Task: estimate the DFT-r2SCAN result for TlCr₂ (space group I4/mmm).
Answer: lowest optical phonon frequency at Γ (imaginary shown as negative) 125.0 1/cm

Task: estimate the PET-OMat-S (machine-learned potential) result for V4WOs (space group Cmmm).
Answer: formation energy from the elements -0.26 eV per atom

Task: estimate the DFT (LDA) result for IrCr₂ (space group Fd3̄m).
Answer: formation energy from the elements -0.14 eV per atom

Task: estimate the DFT (LDA) result for BiSb₃S₂Te₄ (space group R3m) (remark: doubtful: the gap is so narrow that the bands may be inverted).
Answer: hole eff. mass (directional harmonic avg.) 0.114 mₑ